Ga2(SeO4)3 (R-3): calculated and measured properties

Density
- calculated, r2SCAN: 4.08 g/cm³
- calculated, HSE06: 4.02 g/cm³
- calculated, r2SCAN+rVV10: 4.16 g/cm³
- expt.: 4.1 g/cm³ (rhombohedral, powder)
- expt.: 4.13 g/cm³ (rhombohedral, powder, X-ray density)